First-principles data

Formula, Space group, Functional, Result
Ra2AgF8, "Immm, no. 71", r²SCAN, 4d-projected electron count per Ag site in the occupied bands 8.9; occupied Ag 4d band center relative to the valence band maximum -3.03 eV; 2p-projected electron count per F site in the occupied bands 5.6; occupied F 2p band center relative to the valence band maximum -1.98 eV
SrAmHfTiO6, "F-43m, no. 216", r2SCAN+U, 6d-projected electron count per Am site in the occupied bands 0.9; occupied Am 6d band centre relative to E_F -5.63 eV; 5f-projected electron count per Am site in the occupied bands 6.8; occupied Am 5f band centre relative to E_F -0.32 eV; 5d-projected electron count per Hf site in the occupied bands 1.8; occupied Hf 5d band centre relative to E_F -6.34 eV
CsLi2TeI, "I4mm, no. 107", r2SCAN+rVV10, 5p-projected electron count per I site in the occupied bands 5.7; occupied I 5p band center relative to the valence band maximum -2.61 eV
Na2CrHf2Te6, "C2/m, no. 12", r2SCAN+rVV10, 3d-projected electron count per Cr site in the occupied bands 4.8; occupied Cr 3d band centre relative to E_F -2.37 eV; 5d-projected electron count per Hf site in the occupied bands 2.7; 5s-projected electron count per Te site in the occupied bands 1.8; occupied Te 5s band centre relative to E_F -11.76 eV; 5p-projected electron count per Te site in the occupied bands 4.6
La6Ir2In, "C2/m, no. 12", r²SCAN, 5s-projected electron count per In site in the occupied bands 1.3; occupied In 5s band centre relative to E_F -5.20 eV; 5p-projected electron count per In site in the occupied bands 2.2; occupied In 5p band centre relative to E_F -1.11 eV
Tl2LaYSe4, "P2/m, no. 10", r2SCAN+rVV10, 6s-projected electron count per Tl site in the occupied bands 1.9; occupied Tl 6s band center relative to the valence band maximum -4.75 eV; 6p-projected electron count per Tl site in the occupied bands 0.9; 5d-projected electron count per La site in the occupied bands 1.8; 4f-projected electron count per La site in the occupied bands 0.2; occupied La 4f band center relative to the valence band maximum -1.69 eV
PtGa3, "Cmcm, no. 63", r²SCAN, 5d-projected electron count per Pt site in the occupied bands 8.9; occupied Pt 5d band centre relative to E_F -4.33 eV; 4s-projected electron count per Ga site in the occupied bands 1.1; occupied Ga 4s band centre relative to E_F -6.38 eV; 4p-projected electron count per Ga site in the occupied bands 2.0; occupied Ga 4p band centre relative to E_F -4.35 eV
ZnGa6Al, "C2/m, no. 12", r²SCAN, 3d-projected electron count per Zn site in the occupied bands 9.9; occupied Zn 3d band centre relative to E_F -7.84 eV; 4s-projected electron count per Ga site in the occupied bands 1.2; occupied Ga 4s band centre relative to E_F -5.77 eV; 4p-projected electron count per Ga site in the occupied bands 2.0; occupied Ga 4p band centre relative to E_F -3.77 eV